Simulation summary

- m-ZrO2, zirconium-site ruthenium, net spin 1 μB at charge -3 and 0 μB at charge -4, in a metastable form at charge -3: HSE (remark: one charge is never the lowest (negative U); a lower electronic state was found; one vibration describes it poorly; such values missed their lab check) Huang Rhys factor (charge -3, from the geometry of charge -4) 53, effective phonon energy (charge -3, along the -3/-4 configuration coordinate) 28 meV, Huang Rhys factor (charge -4, from the geometry of charge -3) 51, effective phonon energy (charge -4, along the -3/-4 configuration coordinate) 28 meV
- H interstitial near the amorphous HfO2/amorphous InGaZnO4 interface, 5.4 Å into the amorphous InGaZnO4 from interface 2, bonded to 1 O at charge +1, bonded to 1 O at charge -1: r²SCAN (remark: one site in one model; one charge is only metastable; the H stays a proton, with its electrons on the stack's own atoms; its depth differs with its charge; the same calculation in HSE06 missed its lab check) transition level above valence band of amorphous InGaZnO4 (+1/0) 3.30 eV
- adsorbed Si2H6 on Si-terminated TaSi2(10-12) carrying 6.5 pre-adsorbed I per nm², 1.53 nm² cell: r2SCAN+rVV10//rev-vdW-DF2 (remark: the same calculation in rev-vdW-DF2 missed its lab check on clean surfaces; the surface itself rearranges; an adsorbed state may be short-lived; an adsorbate has partly split; it may split as it lands; the search may have missed a lower arrangement of the layer; it binds differently on the clean surface) change in adsorption energy from the clean surface (positive if weaker) 1.21 eV
- cubic Y2O3 (Ia-3), Al on Y's site, on the 8a site with 6 O neighbours at a mean 2.28 Å: r2SCAN with HSE06 band edges (remark: a further charge may be stable) highest stable charge 3 e, lowest stable charge 0.00 e
- reaction SiHI(g) + e⁻ → SiI⁺(g) + H(g) + 2e⁻: r2SCAN-D4//ωB97X-D3(BJ) (remark: not checked against measurements) thermochemical threshold energy at 0 K 10.26 eV
- Cl-terminated Ge(111) (one Cl per surface Ge atom), etch step (*Ge)3GeCl + MeOH(g) → (*Ge)3Ge(OCH3) + HCl(g) (MeOH replacing Cl), 1.25 nm² cell: HSE06-D3(BJ)//r2SCAN+rVV10 (remark: its k-points omit Γ, so the gap may be too wide) lowest unoccupied level of the slab (after the step, with any gaseous product gone, relative to vacuum) -4.58 eV
- TMGa adsorbed on the clean Ta(110) surface, coverage 0.81 per nm², intact: r2SCAN+rVV10 (remark: this method missed its lab check; at best metastable, as a reacted form is lower in r2SCAN+rVV10) adsorption energy (negative if bound) -2.16 eV
- gas-phase reaction Fe(CO)3 → Fe(CO)2 + CO: a collision-limit estimate on r2SCAN-D4//PBE0-D3(BJ) (remark: not checked against measurements) log10 of an upper bound on the high-pressure rate constant in s⁻¹ (200 °C) -2.9, log10 of an upper bound on the high-pressure rate constant in s⁻¹ (300 °C) 0.7, log10 of an upper bound on the high-pressure rate constant in s⁻¹ (400 °C) 3.1
- gas-phase reaction InH2(iPr) → InH + C3H8: transition-state theory on r2SCAN-D4//ωB97M-V (remark: not checked against measurements; a structure keeps a stray imaginary mode; a lower saddle may have been missed) log10 of the high-pressure rate constant in s⁻¹ (200 °C) -9.0, log10 of the high-pressure rate constant in s⁻¹ (300 °C) -5.1, log10 of the high-pressure rate constant in s⁻¹ (400 °C) -2.4
- a-HfO2 surface, F surface density 6.7 nm⁻², reaction HfCl* + F* + HCl(g) → HfCl2* + HF(g) at a top Hf atom (originally bonded to 5 F and 1 O), 1.19 nm² cell: ωB97M-V//r2SCAN+rVV10 (remark: not checked against measurements; a state may be metastable; one patch of a glass that a learned potential made; the surface is metastable, as it has a lower form) reaction energy of the ligand's uptake 0.23 eV
- Si-doped polar orthorhombic ZrO2 (Pca2₁) with Si on 6.25% of cation sites, (111) film at 0% biaxial strain, one quasi-random Zr30Si2O64 cell, single domain, axis 1 the long one and 3 along the polarization as counted from fluorite: r2SCAN+rVV10 (remark: not checked against measurements) elastic constant C44 77 GPa, elastic constant C55 37 GPa, elastic constant C66 87 GPa
- adsorbed Ta(NH3)Br2 species on the N-terminated (10-11) facet of ε-phase TaN: rev-vdW-DF2 (remark: some starts fell apart, so it may be short-lived) net Bader charge on the adsorbate 0.35 e, work function change on adsorption (one adsorbate per 1.12 nm²) -0.88 eV, highest harmonic wavenumber of the adsorbate 3447 cm-1
- gaseous LaCp2(vinyl): PBE0-D3(BJ) shortest La-C distance (centre to ligand) 2.441 Å, longest La-C distance (centre to ligand) 2.813 Å, intrinsic atomic orbital charge on the central La 1.09 e, Bader charge on the central La 1.86 e
- tetragonal (P42/nmc) HfO2 with Ce on 6.25% of the cation sites, clamped to the polar phase's (001) plane at -2% biaxial strain, in its own lowest orientation, one quasi-random Hf30Ce2O64 cell: r²SCAN (remark: the same calculation in r2SCAN+rVV10 missed its lab check) energy relative to the polar Pca21 film 61.1 meV per formula unit
- clean p(2×2)-reconstructed Si(100) surface with asymmetric dimers, SiCl4 adsorbed, 1.18 nm² cell: r2SCAN+rVV10 molecular adsorption energy (negative if bound) -0.42 eV
- amorphous Ga2O3, O atom (bonded to 3 Ga at 1.81 to 1.97 Å), defect-free, quenched sample 2: r²SCAN (remark: such values missed their lab check; a learned potential made the glass) quadrupole coupling C_Q of ¹⁷O 5.33 MHz, field-gradient asymmetry η 0.08
- AlN(0001) with 75% of the surface Al atoms bearing NH2 and 25% bearing NH3, reaction BuPO3H2 → PC4H10O3* + H* (BuPO3H2 = butylphosphonic acid), 1.00 nm² cell, gas at 10 Pa: transition-state theory on optB88-vdW//r2SCAN+rVV10 (remark: r2SCAN+rVV10 missed its lab check on sticking probabilities; no saddle was found; the polar slab has an unscreened field; the product can fall back, so it assumes a further step that takes 1 s) log10 of the net rate per site in s⁻¹, ignoring competing reactions (150 °C) 2.6, log10 of the net rate per site in s⁻¹, ignoring competing reactions (250 °C) -0.9, log10 of the net rate per site in s⁻¹, ignoring competing reactions (350 °C) -3.3, log10 of the net rate per site in s⁻¹, ignoring competing reactions (450 °C) -5.0
- intrinsic stacking fault lying in the (111) plane of random substitutional fcc Cu0.917Ge0.083, without segregation: RPBE on r2SCAN geometries (remark: the same calculation in r2SCAN missed its lab check) fault energy -2.9 mJ/m²
- the gas-phase ligand exchange PtCl2(CO)2 + AlH3 → PtHCl(CO)2 + AlH2Cl: PBE0-D3(BJ)//ωB97X-D3(BJ) (remark: not checked against measurements) reaction enthalpy at 298 K -137.9 kJ/mol
- amorphous WO3, OH coverage 4.1 nm⁻² (native WOx model), bis(ethylcyclopentadienyl)ruthenium adsorbed on a full inhibitor layer of butylphosphonic acid (bound by BuPO3H2 + OH* → PC4H10O3* + H2O; 1.4 per nm²), 1.46 nm² cell: rev-vdW-DF2//r2SCAN+rVV10 (remark: not checked against measurements; its electronic state is in doubt; one patch of a glass that a learned potential made) molecular adsorption energy (negative if bound) -0.86 eV
- α-cristobalite SiO2(101) with 4.9 single silanols per nm², Sn atom (in C4H13N2Sn; bonded to H and 2 N, and to O of the surface) of the adsorbed product of the step O-Sn(NMe2)3* → O-SnH(NMe2)2* + MeN=CH2 (earlier: Sn(NMe2)4 binds at O-H and loses NMe2 as HNMe2), coverage 0.61 per nm²: r2SCAN on r2SCAN+rVV10 geometries (remark: the product may have lower forms) Bader charge of Sn (ground state) 1.98 e, Bader charge of Sn (with the core hole, counting its charge) 2.22 e, adsorbate's gain of Bader electrons with the core hole (which overstates the charge transfer) 0.19
- InGaZnO4 (P2/m), vacancy of Zn next to interstitial H, Ga and Zn ordered in rows, charge 0, spin 1/2, about C1 symmetry, nucleus: Ga with 5 O at 1.87 to 2.11 Å, 1.89 Å from the atom with the most spin: DD-PBE0 on HSE06 geometries (remark: this charge is never the stable one) quadrupole coupling eQVzz/h of ⁶⁹Ga -12.9 MHz, net spin on the atom (in its Voronoi cell) -0.011 electrons
- B-substituted wurtzite AlN (4.17% cation-site substitution), (0001) film at +1% biaxial strain, one quasi-random Al46B2N48 cell, single domain: r2SCAN+rVV10 (remark: not checked against measurements) elastic constant C11 395 GPa, elastic constant C12 127 GPa, elastic constant C13 109 GPa, elastic constant C33 363 GPa, elastic constant C44 128 GPa
- gaseous Mg(iPr-amd)2⁺, doublet, cation of: bis(N,N'-diisopropylacetamidinato)magnesium: ωB97X-D3(BJ) shortest Mg-N distance (center to ligand) 1.992 Å, longest Mg-N distance (center to ligand) 2.144 Å, smallest N-Mg-N angle 61 degrees, largest N-Mg-N angle 139 degrees
- slab model of the orthorhombic Pca21 Hf0.5Zr0.5O2 (110) surface (free-standing, 8 cation layers), polar axis c, Hf and Zr in alternate planes, with 1 × (3 O replaced by 2 N) on each face per 37 Å² cell: HSE06 on r2SCAN+rVV10 geometries (remark: this method missed its lab check; the k-mesh can miss a band edge) ionisation energy (from the bulk band edge, face with the higher vacuum level) 6.66 eV, ionisation energy (from the bulk band edge, face with the lower vacuum level) 6.28 eV
- *CH2CH(CH)O → *CH2CH(C)O + *H over Mo(111): r2SCAN+rVV10//rev-vdW-DF2 (remark: the same calculation in rev-vdW-DF2 missed its lab check) activation barrier from the adsorbed reactant 0.29 eV
- Ce:ZrO2 in the antipolar Pbca phase, 6.25 cation% Ce, clamped to the polar phase's (001) plane at -1% biaxial strain, in its own lowest orientation, one quasi-random Zr30Ce2O64 cell: GGA-PBEsol (remark: not checked against measurements) shortest edge of the pseudocubic cell 5.026 Å, middle edge of the pseudocubic cell 5.123 Å, longest edge of the pseudocubic cell 5.221 Å
- Ca1 Sn3 (Pm-3m), r2SCAN structure: HSE06 + Boltzmann transport with a constant mean free path (remark: the same calculation in r2SCAN missed its lab check; the lattice has imaginary phonons at 295 K in one or more functionals) apparent carrier density from the size of the mean Hall coefficient at 295 K 1.63 ×10²² cm⁻³, Hall mobility at 295 K per nm of mean free path 1.94 cm²/(V s)
- Si-Br cleavage in Si(SiH3)3-Br by F⁻ (halogen-etched Si cluster model, aqueous), 3 further explicit waters, etchant at 1 mol/L, associative path: ωB97M-V/SMD//B3LYP-D4 (remark: this method missed its lab check; no saddle was found, so a constrained structure stands in for it) electronic energy of the first transition state relative to the separated reactants (Si-F forms) -26.6 kJ/mol, electronic energy of the second transition state relative to the separated reactants (Si-Br breaks) -59.6 kJ/mol
- Pd5 Se1 Zn1 (P4/mmm), r2SCAN structure: HSE06 + Boltzmann transport with a constant mean free path (remark: the same calculation in r2SCAN missed its lab check; a component's sign depends on the scattering that is assumed) ordinary weak-field Hall coefficient at 295 K (negative if electron-like) (field along a) 9.79 ×10⁻¹⁰ m³/C, ordinary weak-field Hall coefficient at 295 K (negative if electron-like) (field along c) -1.47 ×10⁻¹⁰ m³/C, ordinary weak-field Hall coefficient at 295 K (negative if electron-like) (averaged over directions) 6.04 ×10⁻¹⁰ m³/C
- Ruddlesden-Popper Ca3Ti2O7, (001) film at 0% biaxial strain, space group Cmc21, the ideal Ruddlesden-Popper cell's axes a ≤ b, single domain at 0 K and fixed strain: GGA-PBEsol (remark: the same calculation in r2SCAN+rVV10 missed its lab check; the cell is polar, so this may be a frozen ferroelectric's response) mean static permittivity 74.7, static permittivity normal to the film 26.8, static permittivity along a 98.7, static permittivity along b 98.7, static permittivity along c 26.8
- (100) slab in vacuum with 12 cation layers cleaved from bulk rock-salt MgO (space group Fm-3m), bare: r2SCAN on r2SCAN+rVV10 geometries (remark: not checked against measurements) surface energy (mean of both faces) 1.10 J/m2, energy relative to the bulk rock salt (Fm-3m) phase 99.9 meV per cation, magnitude of the difference between its faces' vacuum levels 0.00 eV